amorphous Al₂O₃ with an amorphous ZrO₂ overlayer, Zr atom (bonded to 6 O at 1.98 to 2.79 Å; 2.3 Å from the defect's centre; 1.7 Å into the amorphous ZrO2 from the interface) at an O vacancy (charge +2; 1.8 Å into the amorphous ZrO2 from the interface) in a stack / r2SCAN ΔSCF on HSE06 geometries (remark: atoms' shifts narrowly missed their lab check; one small model of the interface; includes a wider rearrangement of the stack) / core-level Zr 3d binding-energy shift (relative to the same atom without the defect) 0.52 eV
amorphous Ga2O3, O atom (bonded to 3 Ga; 3.15 Å from the defect) at interstitial H (charge -1; as a hydroxyl; nearest metals Ga at 2.4 Å, Ga at 2.4 Å, Ga at 2.5 Å, Ga at 3.0 Å and Ga at 3.2 Å) / HSE06 on r2SCAN geometries (remark: such values missed their lab check; a learned potential made the glass; metals trap two of the electrons) / quadrupole coupling C_Q of ¹⁷O 6.20 MHz
α-cristobalite SiO2(101) with 4.9 single silanols per nm², N atom (in C4H13N2OSi; bonded to 2 C and Si; one of 2 alike) of the adsorbed product of the step O-SiH(NMe2)2* + H2O2 → O-Si(NMe2)2(OH)* + H2O (earlier: SiH(NMe2)3 binds at O-H and loses NMe2 as HNMe2), coverage 0.61 per nm² / HSE06 ΔSCF on r2SCAN+rVV10 geometries (remark: not checked against measurements; the product may have lower forms) / core-level N 1s binding-energy shift (relative to N bonded to 2 C and Si in gaseous SiH(NMe2)3) 0.54 eV
wurtzite cadmium selenide (P6₃mc), Er on the Cd site, with chemical potentials relative to the elements of 0 eV for Er and 0 eV for Cd / r2SCAN+rVV10 with HSE06 band edges (remark: the guest's 4f shell is frozen; not checked against measurements) / formation energy with Fermi level at valence band top (charge +1) -3.72 eV / formation energy with Fermi level in mid gap -2.92 eV
tetragonal germanium oxide, Fe on the Ge site, charge +1, spin 3/2, about D2h symmetry, nucleus: O with 3 Ge at 1.87 to 1.94 Å, 4.3 Å from the atom with the most spin, mean of 2 alike / HSE / isotropic ¹⁷O hyperfine coupling a -0.14 MHz / axial ¹⁷O hyperfine coupling b (A∥ = a + 2b) 0.80 MHz / quadrupole coupling eQVzz/h of ¹⁷O 8.42 MHz / field-gradient asymmetry η 0.15 / net spin on the atom (in its Voronoi cell) -0.014 electrons / net p spin on the atom (in its PAW sphere) -0.013 electrons
single Mg adatom on Si(100)-(2×1), with one OH and one H on each dimer, and every OH on the same side of the row / transition-state theory on PBEsol (remark: the same calculation in r2SCAN+rVV10 missed its lab check on barriers; the adatom is only metastable, as it can react with the surface; the prefactor is assumed, and may be tenfold off) / rate per path of hopping in the easiest direction (25 °C) 290000 s⁻¹ / rate per path of hopping in the easiest direction (100 °C) 1.1e+07 s⁻¹ / rate per path of hopping in the easiest direction (250 °C) 7.2e+08 s⁻¹ / rate per path of hopping in the easiest direction (400 °C) 7.9e+09 s⁻¹
GaAs (gallium(III) arsenide) (F4̄3m), Zn in an interstitial site at the As core of the perfect 60° dislocation, Burgers vector 1/2⟨110⟩, line along ⟨110⟩, glide plane (111), core structure: glide set, with a 5/7 ring and a single period, one defect per 16.0 Å of line / r²SCAN / distance from Zn to its nearest atom (in the bulk, charge +2) 2.51 Å / Löwdin charge of Zn (in the bulk, charge +2) 1.40 e
gaseous Zr(GeH3)Cl3, name: trichloro(germyl)zirconium / binary-encounter-Bethe (BEB) theory on G0W0 levels//ωB97X-D3(BJ) (remark: not checked against measurements) / peak total electron-impact ionization cross section 19.3 Å² / electron energy at the peak of the ionization cross section 66 eV
a free-standing (210) film of 4 cation layers cut from brookite (Pbca) TiO2, indexed on a 9.2 × 5.4 × 5.1 Å cell, with 4 H2O taken up on each face per 73 Å² cell / PBEsol on r2SCAN+rVV10 geometries (remark: not checked against measurements; these methods wrongly put other TiO2 phases below rutile) / energy relative to the bulk rutile (P42/mnm) phase and free H2O at 0 K -96.0 meV per cation / energy of the crystal that it was cut from relative to the bulk rutile (P42/mnm) phase -41.9 meV per cation
Hf-site Zn near the a-HfO₂/a-InGaZn₄O₇ interface, 2.5 Å into the amorphous HfO2 from interface 1, at a site bonded to 7 O, Fermi level at the VBM of amorphous InGaZn4O7, against hcp Zn and hcp Hf / r²SCAN (remark: one site in one model; not converged with the cell's size; not checked against measurements) / formation energy (charge +2) 7.77 eV
pristine ruthenium (0001) substrate, N atom (in C8H20N2Si; bonded to H, C and Si, and to Ru of the surface) of reacted SiH2(NHtBu)2 (split into C8H21N2Si (on Ru) and H (on Ru)), coverage 0.63 per nm² / r2SCAN ΔSCF on r2SCAN+rVV10 geometries (remark: not checked against measurements; other products may be lower) / core-level N 1s binding-energy shift (relative to N bonded to H, C and Si in gaseous SiH2(NHtBu)2, after adding the adsorbate-free surface's work function) -0.03 eV
gaseous MnCp(CO)(PF3), name: carbonyl(cyclopentadienyl)(trifluorophosphine)manganese / ωB97M-V without VV10//ωB97X-D3(BJ) (remark: a ground state's spin is unsure) / dipole moment 2.10 D
gallium zinc oxide (amorphous, 5 Ga per 1 Zn), O atom (bonded to 3 Ga; 2.89 Å from the defect) at interstitial H (charge +1; as a hydroxyl; nearest metals Ga at 2.3 Å, Ga at 2.4 Å, Ga at 2.7 Å, Ga at 2.9 Å and Ga at 3.0 Å) / HSE06 on r2SCAN geometries (remark: such values missed their lab check; a learned potential made the glass) / quadrupole coupling C_Q of ¹⁷O 5.12 MHz
an extra Cl atom in amorphous W2N, mean over cells, without zero-point energy / PBEsol on rescaled r2SCAN geometries (remark: not checked against measurements; the glass itself settled at a site, which makes this unsure; a cell of the glass isn't fully settled; the settled glass's own saddles weren't calculated, which makes the barrier unsure; a most stable site has a host atom moved to another place, and a lower one may have been missed; an unconverged hop may be higher; the glass itself settled at a saddle, which makes this unsure; leaves out a cell with no converged saddle; for H in metallic glasses such barriers are mostly above the measured ones; a learned potential made the glass) / activation energy of diffusion 3.73 eV
indium gallium oxide (amorphous, 3 In per 1 Ga), O atom (bonded to 3 In and 1 Ga at 2.08 to 2.29 Å), defect-free, quenched sample 5 / LAK on r2SCAN geometries (remark: such values missed their lab check; a learned potential made the glass) / quadrupole coupling C_Q of ¹⁷O -2.91 MHz
Si₃N₄(0001) (β phase, NH₂: 6.0 nm⁻², NH: 6.0 nm⁻²), O atom (in a molecule with no bond to the surface; bonded to C; accepting an H bond from N) of intact adsorbed tBuCOOH, coverage 0.67 per nm² / PBEsol ΔSCF on r2SCAN+rVV10 geometries (remark: its lab check passed, but had no case like this) / core-level O 1s binding energy (from the vacuum level of the adsorbate-free surface, calibrated to one measured line) 535.69 eV
the reaction CHOH* → HCO* + H* on Hf/N-terminated HfN(100) / harmonic transition-state theory on RPBE//rev-vdW-DF2 / log10 of the forward rate constant in s⁻¹ (200 °C) 6.6 / log10 of the forward rate constant in s⁻¹ (300 °C) 7.6 / log10 of the forward rate constant in s⁻¹ (400 °C) 8.3 / log10 of the backward rate constant in s⁻¹ (300 °C, per site at unit coverages) -6.0
Ge(001)-(2×1), bare except at the reaction site, reaction GeCl3* → GeCl2* + Cl* (decomposition of an adsorbed fragment; the group's Cl moves to a surface Ge atom that is two bonds from its site, and its Ge atom bonds to a surface Ge atom that is two bonds from its site) at the two atoms of one dimer (Ge-GeCl3 and Ge-Cl), 2.56 nm² cell / rev-vdW-DF2//r2SCAN+rVV10 (remark: not checked against measurements; a state with two lone dangling bonds may have a lower, spin-polarized form; other bonds change too) / reaction energy 0.16 eV
amorphous InGaZnO₄ generated with a cooling rate of 270 K/ps, O atom (of a hydroxyl; neighbours Ga at 2.06 Å (which has 5 O), Zn at 2.14 Å (5 O), In at 2.17 Å (6 O); H at 0.964 Å; 0.96 Å from the defect) at interstitial H (charge +1; as a hydroxyl; nearest metals Ga at 2.3 Å, In at 2.5 Å, Ga at 2.5 Å, Zn at 2.6 Å and Ga at 2.7 Å), 1 eV broadening, energy scale calibrated to ZnO's measured peak / r2SCAN with a full core hole (remark: not checked against measurements; a learned potential made the glass) / peak cross-section of the O K-edge absorption (1st of 3 peaks) 1.61 Mb / peak cross-section of the O K-edge absorption (2nd of 3 peaks) 0.79 Mb / peak cross-section of the O K-edge absorption (3rd of 3 peaks) 0.63 Mb
the gas-phase protolysis ReCl5 + HCOOH → Re(HCOO)Cl4 + HCl / r2SCAN-D4//ωB97X-D3(BJ) (remark: the same calculation in ωB97M-V missed its lab check on transition metals' reaction enthalpies; strong spin-orbit coupling is left out) / reaction enthalpy at 298 K -6.3 kJ/mol
Nb₂O₅ in non-crystalline form, reaction Nb-O + HF → Nb-F + H-O of one molecule with one Nb-O bond, at one 1.83 Å bond picked as typical, with the attacked Nb bonded to 5 O, and the leaving O to 2 Nb at an angle of 136° to the bond, with the molecule beside it, before it reacts / r2SCAN+rVV10 (remark: a learned potential made the glass) / Bader charge of the attacked Nb 2.83 e / Bader charge of the leaving O -1.10 e / Bader charge of the molecule's F -0.80 e / Bader charge of the transferred H 0.75 e
pristine Mo(110) slab, band of the antisymmetric Mo-N stretch of NH bonded to two Mo and N (mixed with the skeletal bend at NH bonded to two Mo and N; Mo-N stretch of NH2 bonded to Mo and N; one mode per cell) at the reacting site after the step N2H4 → NHNH2* + H* (N2H4 dissociates at a bond to H), 1.1 nm² cell / r2SCAN+rVV10 (remark: such values missed their lab check in r2SCAN+rVV10; the product may have lower forms) / harmonic wavenumber 388 cm-1 / harmonic wavenumber with D in place of H 355 cm-1
amorphous In-Ga oxide (In:Ga = 1:5), Ga atom (bonded to 4 O; 2.61 Å from the defect) at an O vacancy holding one H (charge -1; as H on metal; the missing O was bonded to 1 In and 2 Ga; nearest metals Ga at 1.7 Å, In at 1.8 Å, Ga at 2.2 Å, Ga at 3.2 Å and Ga at 3.3 Å) / HSE06 on r2SCAN geometries (remark: such values missed their lab check; a learned potential made the glass; metals trap two of the electrons, and in HSE06 such forms are almost never as stable as charge +1; the sign means little, as η is near 1) / quadrupole coupling C_Q of ⁷¹Ga -11.5 MHz
bare AlN (101̄0) substrate, Si atom (in H2ISi; bonded to 2 H and I, and to N of the surface) of reacted SiH2I2 (split into H2ISi (on Al and N) and I (on Al)), coverage 1.08 per nm² / PBEsol ΔSCF on r2SCAN+rVV10 geometries (remark: not checked against measurements; other products may be lower) / core-level Si 2p3/2 binding-energy shift (relative to Si bonded to 2 H and 2 I in gaseous SiH2I2) -1.66 eV